1. FePt2Zn in P4/mmm: SOGGA volume 13.6 Å³ per atom
2. Pb3GeSn2S2Se4 in Amm2: SevenNet-0 (machine-learned potential) highest zone-centre vibration of the computed cell 210.5 cm⁻¹
3. hexagonal Sb₂Te in P3̄m1, trigonal, +3% (0001) biaxial strain, out-of-plane dimension fixed: r2SCAN+D3(BJ) mean distance to the nearest neighbour 3.021 Å, shortest distance from Te to its first shell of neighbours 3.041 Å, longest distance from Te to its first shell of neighbours 3.209 Å
4. Cd₂La₃In in P4/mmm, tetragonal: HSE06 (remark: doubtful: it includes the strain energy of another functional's geometry) formation energy -0.47 eV per atom
5. B₃AlP₂Sb₂ in P3m1, trigonal: HISS calculated smallest direct gap 1.401 eV, hole mass (harmonic mean over directions) 0.301 m_e, shear modulus (Hill average) 92.29 GPa, Young's modulus (Hill average) 219.6 GPa, elastic constant C11 249.6 GPa, elastic constant C12 54.82 GPa
6. NbVW₂ in P4/mmm, tetragonal: PBEsol calculated band gap 0.00 eV
7. Ag₃In₂GaO₆ in C2/m, monoclinic: PBEsol volume 13.7 Å³ per atom
8. Hg4Br3Cl3I2 in Fmm2: PBEsol+D3(BJ) (remark: doubtful: it includes the strain energy of another functional's geometry) formation energy -0.68 eV per atom
9. Na₃WO₃F₃ in R3, rhombohedral: r2SCAN lattice constant a 5.591 Å, lattice constant c 14.60 Å, density 4.509 g/cm³, mean distance to the nearest neighbour 2.026 Å, shortest distance from W to its first shell of neighbours 1.771 Å, longest distance from W to its first shell of neighbours 1.771 Å
10. CuAu-type In₀.₅Ga₀.₅P, -1% uniaxial strain parallel to [001]: PBEsol volume 22.6 Å³ per atom
11. InAlSe₃ in R32, rhombohedral: PBEsol formation energy -0.62 eV per atom
12. Sn₃Se₄Te₂ in P3m1, trigonal: rVV10 bulk modulus 27 GPa
13. Al3NAs2 in I-4m2, at 16 GPa: PBEsol volume 15.4 Å³ per atom
14. CoSi in Pnma, orthorhombic, (001)-plane biaxial strain: +1.2%: GFN1-xTB (tight binding) (remark: doubtful: it relaxed to a cell whose proportions differ from the given one's by over 8%) lowest optical phonon at the zone centre (negative if imaginary) 112.3 cm⁻¹
15. Y₂S₂Te in P3̄m1, trigonal: optB88-vdW formation energy -2.10 eV per atom
16. Mg₂Zn₂SO₃ in Cm, monoclinic: GW (G0W0@PBE) calculated band gap 2.47 eV